At the r2SCAN+rVV10 level, a cubic Co2MnSn(111)/GaSe(0001) [P63/mmc] stack shows a d_min (film–substrate) of 2.37 Å and an interface dipole barrier of 0.0491 eV.
At the r2SCAN+rVV10 level, an orthorhombic SrRuO3(101)/cubic MgS(100) stack shows a d_min (film–substrate) of 2.02 Å and an interface dipole barrier of 0.182 eV.
At the r2SCAN+rVV10 level, a tetragonal TiGa3(001)/cubic TbN(100) stack shows a d_min (film–substrate) of 1.95 Å and an interface dipole barrier of 1.44 eV.
At the r2SCAN+rVV10 level, a tetragonal Gd2BiO2(101)/orthorhombic TaVO5(100) stack shows a d_min (film–substrate) of 2.07 Å and an interface dipole barrier of -3.59 eV.
At the r2SCAN+rVV10 level, P4/mmm FePt(001) on Pnnm FeAs2(101) shows a d_min (film–substrate) of 2.36 Å and an interface dipole barrier of -0.286 eV.
At the r2SCAN+rVV10 level, an orthorhombic Ga(111)/orthorhombic NaAlF4(010) stack shows a d_min (film–substrate) of 2.79 Å and an interface dipole barrier of 0.509 eV.
According to r2SCAN+rVV10, Fm-3m Cu(111) on Cmcm La3TaO7(001), fit 2 has a d_min (film–substrate) of 1.98 Å and an interface dipole barrier of 1.30 eV.
At the r2SCAN+rVV10 level, a cubic Cu(111)/rhombohedral CaPtF6(01-12) stack, lattice match 2 shows a d_min (film–substrate) of 2.05 Å and an interface dipole barrier of -0.644 eV.
According to r2SCAN+rVV10, a cubic TiN(100)/tetragonal TaAs(001) stack has a d_min (film–substrate) of 2.21 Å and a work function difference (TiN minus TaAs) of -1.48 eV.
According to r2SCAN+rVV10, Imm2 Cu2SnTe3(010) on R-3m CaCN2(01-12) has a d_min (film–substrate) of 2.05 Å and an interface dipole barrier of 0.466 eV.
According to r2SCAN+rVV10, a cubic Nb(110)/rhombohedral B6P(01-12) stack has a d_min (film–substrate) of 2.27 Å and an interface dipole barrier of 0.260 eV.
According to r2SCAN+rVV10, a cubic Ag(111)/tetragonal AgAlTe2(110) stack, lattice match 2 has a d_min (film–substrate) of 2.58 Å and an interface dipole barrier of -0.0275 eV.
At the r2SCAN+rVV10 level, Im-3m Nb(100) on Fm-3m GeTe(100) shows a d_min (film–substrate) of 2.51 Å and an interface dipole barrier of -0.856 eV.
At the r2SCAN+rVV10 level, P6/mmm HfB2(0001) on R-3 CaSnO3(0001) shows a d_min (film–substrate) of 2.04 Å and an interface dipole barrier of 4.35 eV.
According to r2SCAN+rVV10, an orthorhombic Li2PdO2(001)/cubic Si(100) stack has a d_min (film–substrate) of 1.68 Å and an interface dipole barrier of -2.17 eV.
At the r2SCAN+rVV10 level, a cubic Cu(100)/tetragonal AgInTe2(110) stack shows a d_min (film–substrate) of 2.60 Å and an interface dipole barrier of 0.188 eV.